| Compound | Case | Theory | Remark | Result |
|---|---|---|---|---|
| gaseous imidazole | - | ωB97M-V//ωB97X-D3(BJ) | - | ΔE for cation relaxation from the neutral equilibrium structure -0.26 eV |
| gaseous SeOCl | name: chlorooxoselenium | ωB97M-V//ωB97X-D3(BJ) | - | ΔE for cation relaxation from the neutral equilibrium structure -0.18 eV |
| gaseous MnH(CO)2 | name: dicarbonylhydridomanganese | ωB97M-V//ωB97X-D3(BJ) | a ground state's spin is unsure | ΔE for cation relaxation from the neutral equilibrium structure -0.56 eV |
| gaseous RhH(CO)3 | name: tricarbonylhydridorhodium | ωB97M-V//ωB97X-D3(BJ) | - | ΔE for cation relaxation from the neutral equilibrium structure -0.30 eV; energy change on structural relaxation of the anion after vertical electron attachment -0.14 eV |
| gaseous Zn(MeCp) | name: (methylcyclopentadienyl)zinc | ωB97M-V//ωB97X-D3(BJ) | - | ΔE for cation relaxation from the neutral equilibrium structure -0.37 eV; energy change of the anion on optimisation from the neutral geometry to a rearranged minimum -0.55 eV |
| gaseous AlMe2(OH2) | name: aquadimethylaluminium | ωB97M-V//ωB97X-D3(BJ) | - | ΔE for cation relaxation from the neutral equilibrium structure -1.16 eV; anion ΔE_relax (neutral geometry → loosely bound fragments) -0.47 eV |
| gaseous FeF2 | name: iron difluoride | ωB97M-V//ωB97X-D3(BJ) | - | ΔE for cation relaxation from the neutral equilibrium structure -0.19 eV; energy change on structural relaxation of the anion after vertical electron attachment -0.03 eV |
| gaseous MoCl4(NEtMe) | name: tetrachloro(ethylmethylamido)molybdenum | ωB97M-V//ωB97X-D3(BJ) | the ion is at best metastable | ΔE for cation relaxation from the neutral equilibrium structure -0.10 eV |
| gaseous HfCp2Cl2 | name: dichlorobis(cyclopentadienyl)hafnium | ωB97M-V//ωB97X-D3(BJ) | - | ΔE for cation relaxation from the neutral equilibrium structure -0.25 eV; energy change on structural relaxation of the anion after vertical electron attachment -0.37 eV |
| gaseous MnH | name: manganese monohydride | ωB97M-V//ωB97X-D3(BJ) | a ground state's spin is unsure | ΔE for cation relaxation from the neutral equilibrium structure -0.10 eV; energy change on structural relaxation of the anion after vertical electron attachment 0.00 eV |
| gaseous SiH(OH)3 | name: trihydroxysilane | ωB97M-V//ωB97X-D3(BJ) | - | ΔE for cation relaxation from the neutral equilibrium structure -0.98 eV |
| gaseous In(hmds) | name: (bis(trimethylsilyl)amido)indium | ωB97M-V//ωB97X-D3(BJ) | - | ΔE for cation relaxation from the neutral equilibrium structure -0.50 eV; energy change on structural relaxation of the anion after vertical electron attachment -0.19 eV |
| gaseous YCl2(NHMe) | name: dichloro(methylamido)yttrium | ωB97M-V//ωB97X-D3(BJ) | - | ΔE for cation relaxation from the neutral equilibrium structure -0.70 eV; energy change on structural relaxation of the anion after vertical electron attachment -0.14 eV |
| gaseous MePO3H2 | name: methylphosphonic acid | ωB97M-V//ωB97X-D3(BJ) | - | ΔE for cation relaxation from the neutral equilibrium structure -0.83 eV |
| gaseous AlMe(NEt2) | name: (diethylamido)(methyl)aluminium | ωB97M-V//ωB97X-D3(BJ) | - | ΔE for cation relaxation from the neutral equilibrium structure -1.34 eV; energy change on structural relaxation of the anion after vertical electron attachment -0.31 eV |
| gaseous Re(O)H | name: hydridooxorhenium | ωB97M-V//ωB97X-D3(BJ) | a ground state's spin is unsure | ΔE for cation relaxation from the neutral equilibrium structure -0.15 eV; energy change on structural relaxation of the anion after vertical electron attachment -0.13 eV |